* InAl$_{3}$N$_{3}$As [Cm]: MS-PBEl volume 16.8 Å³ per atom
* Sn2Cd3Se2Te3 [C2/m]: LDA (remark: doubtful: it includes the strain energy of another functional's geometry) formation energy -0.32 eV per atom